Calculated properties

wurtzite BeO (space group P63mc), vacancy of Be next to a vacancy of O, charge -2, atom: Be with 3 O at 1.69 to 1.71 Å, 1.5 Å from the defect; r2SCAN ΔSCF (remark: such values missed their lab check, which had only other elements; functionals differ on Be's initial-state shifts); initial-state part of the Be 1s shift (relative to the perfect crystal) -1.16 eV; final-state (screening) part of the Be 1s shift (relative to the perfect crystal) -0.89 eV